{"formula": "Y2V2Co15", "sg": "R-3m", "xc": "DFT-r2SCAN", "ΔH_f [eV atom⁻¹]": -0.07}
{"formula": "CaCdHf2O6", "sg": "Pmn2_1", "xc": "DFT-r2SCAN", "ΔH_f [eV atom⁻¹]": -3.21}
{"formula": "AgV3Se6", "sg": "P-31m", "xc": "r2SCAN+rVV10", "ΔH_f [eV atom⁻¹]": -0.75}
{"formula": "Cu3FeO4", "sg": "P2_1/m", "xc": "DFT-r2SCAN", "ΔH_f [eV atom⁻¹]": -0.93}
{"formula": "MgNiFeO4", "sg": "Imma", "xc": "r2SCAN+U", "ΔH_f [eV atom⁻¹]": -1.82}
{"formula": "LiBeBO3", "sg": "C222", "xc": "DFT-r2SCAN", "ΔH_f [eV atom⁻¹]": -2.58}
{"formula": "Ba12Ni2Sn3", "sg": "I4/mmm", "xc": "DFT-r2SCAN", "ΔH_f [eV atom⁻¹]": -0.33}
{"formula": "CsHgSb", "sg": "P-6m2", "xc": "HSEsol", "ΔH_f [eV atom⁻¹]": -0.46}
{"formula": "LaSbSe", "sg": "P4/nmm", "xc": "r2SCAN+rVV10", "ΔH_f [eV atom⁻¹]": -1.78}
{"formula": "Ra2TiTcO6", "sg": "Fm-3m", "xc": "r2SCAN+U", "ΔH_f [eV atom⁻¹]": -2.83}
{"formula": "double perovskite NaLa2OsO6", "xc": "DFT-r2SCAN", "ΔH_f [eV atom⁻¹]": -2.65}
{"formula": "Ta4GeAs3", "sg": "Pmm2", "xc": "DFT-r2SCAN", "ΔH_f [eV atom⁻¹]": -0.49}